Ti2RuRhCo2Al2 (P-4m2) by DFT-r2SCAN => volume 13 Å³/atom
ZnHg2CdS4 (#42) by DFT-PBEsol => volume 24 Å³/atom
W2TaHfC4 (#12) by OFR2 => volume 11 Å³/atom
Al3CoMn2 (#123), +3% equibiaxial strain in (001) by DFT-PBEsol => volume 12 Å³/atom